Calculated properties

layered perovskite Sr2RuO4 in I4/mmm (-0.8% biaxial strain in the (001) plane) was studied in PBE, where its strain normal to the (001) plane equals 0.521 %.
Within PBE, AgCuNiSn in F$\bar{4}$3m (under biaxial strain of +1% in the (001) plane) (remark: doubtful) is found to have a strain normal to the (001) plane of -1.706 %.
Pb2HfSnO6 in P4/m (-0.75% biaxial strain in the (001) plane) was studied in PBEsol, where its strain normal to the (001) plane equals 0.553 %.
rutile-type zirconium dioxide (under biaxial strain of -1% in the (001) plane) was studied in PBEsol, where its strain normal to the (001) plane equals 0.678 %.